We ran r2SCAN on an O atom (bonded to 2 In, 1 Ga and 1 Zn at 1.91 to 2.54 Å) in amorphous phase of InGaZnO4 (3 K/ps quench) (defect-free, melt-quenched sample 8) (remark: such values missed their lab check; a learned potential made the glass) and found that its ¹⁷O QCC (C_Q) is 3.89 MHz and its quadrupolar asymmetry parameter ηQ is 0.44.